Simulation summary

DD-PBE0 on HSE06 geometries run on α-Al2O3 (space group R-3c), interstitial H next to interstitial O, charge 0, spin 1/2, about C1 symmetry, nucleus: H with 1 O at 1.00 Å, part of the defect, 2.29 Å from the atom with the most spin (remark: this charge is never the stable one) finished: isotropic component of the ¹H hyperfine tensor = -21.6 MHz, ¹H anisotropic hyperfine constant b (A∥ = a + 2b) = 18.6 MHz, net spin within the atom's Voronoi cell = 0.009 electrons
r2SCAN on HSE06 geometries run on 4H-SiC, As–H defect pair (As_Si–H_i), 4H polytype, charge +1, spin 1/2, on the quasi-cubic site of Si, about Cs symmetry, nucleus: H with 1 C at 1.13 Å, part of the defect, 3.51 Å from the atom with the most spin (remark: this charge is never the stable one) finished: isotropic component of the ¹H hyperfine tensor = 293 MHz, ¹H anisotropic hyperfine constant b (A∥ = a + 2b) = 2.09 MHz, net spin within the atom's Voronoi cell = 0.118 electrons
r2SCAN on HSE06 geometries run on monoclinic HfO2 (space group P21/c, monoclinic), Mg–H defect pair (Mg_Hf–H_i), charge 0, spin 1/2, about C1 symmetry, nucleus: H with 1 O at 0.99 Å, 1 Mg at 2.09 Å and 1 Hf at 2.48 Å, part of the defect, 2.93 Å from the atom with the most spin (remark: this charge is never the stable one) finished: isotropic component of the ¹H hyperfine tensor = -0.59 MHz, ¹H anisotropic hyperfine constant b (A∥ = a + 2b) = 2.19 MHz, net spin within the atom's Voronoi cell = 0.000 electrons
PBEsol on HSE06 geometries run on β-Ga2O3, C–H defect pair (C_O–H_i), charge 0, spin 1/2, on the O site with 3 Ga at a mean 1.91 Å, about Cs symmetry, nucleus: H with 1 C at 1.08 Å, part of the defect, 1.08 Å from the atom with the most spin (remark: this charge is never the stable one) finished: isotropic component of the ¹H hyperfine tensor = -32.7 MHz, ¹H anisotropic hyperfine constant b (A∥ = a + 2b) = -13.7 MHz, net spin within the atom's Voronoi cell = 0.045 electrons
DD-PBE0 on HSE06 geometries run on alpha-quartz SiO2 (space group P3221), As on Si's site next to interstitial H, charge +1, spin 1/2, about C1 symmetry, nucleus: H with 1 O at 0.99 Å, part of the defect, 2.73 Å from the atom with the most spin (remark: this charge is never the stable one) finished: isotropic component of the ¹H hyperfine tensor = 6.05 MHz, ¹H anisotropic hyperfine constant b (A∥ = a + 2b) = 10.1 MHz, net spin within the atom's Voronoi cell = 0.013 electrons
DD-PBE0 on HSE06 geometries run on beta-Si3N4 (space group P63/m), Ge on Si's site next to interstitial H, charge 0, spin 1/2, about Cs symmetry, nucleus: H with 1 N at 1.00 Å, part of the defect, 2.36 Å from the atom with the most spin (remark: this charge is never the stable one) finished: isotropic component of the ¹H hyperfine tensor = 0.23 MHz, ¹H anisotropic hyperfine constant b (A∥ = a + 2b) = 1.58 MHz, net spin within the atom's Voronoi cell = 0.001 electrons
PBEsol on HSE06 geometries run on AlN, vacancy–H defect pair (v_N–H_i), charge -1, spin 1/2, about C1 symmetry, nucleus: H with 2 Al at 1.64 to 1.65 Å, part of the defect, 3.28 Å from the atom with the most spin finished: isotropic component of the ¹H hyperfine tensor = -5.45 MHz, ¹H anisotropic hyperfine constant b (A∥ = a + 2b) = -2.76 MHz, net spin within the atom's Voronoi cell = 0.034 electrons
r2SCAN on HSE06 geometries run on Si, Au–H defect pair (Au_Si–H_i), charge -1, spin 1/2, about C1 symmetry, nucleus: H with 1 Au at 1.62 Å, part of the defect, 2.62 Å from the atom with the most spin finished: isotropic component of the ¹H hyperfine tensor = -9.30 MHz, ¹H anisotropic hyperfine constant b (A∥ = a + 2b) = -1.60 MHz, net spin within the atom's Voronoi cell = 0.018 electrons